Calculations on NiPtIr2Si4 (space group Pm) with MACE-MPA-0 (machine-learned potential) yield a volume of 14.2 Å³/atom.
With GFN1-xTB (tight binding), we obtain for Si7C (space group P-43m) ((001) biaxial strain, ε = -1.5%) a volume of 18.6 Å³/atom.
With LDA+SOC, we obtain for TlYGe (space group Cmcm) a density of states within about 0.2 eV of the Fermi level of 0.519 states/eV per atom.
With PBEsol, we obtain for CdInAlO4 (space group R3m) an energy of formation of -1.96 eV/atom.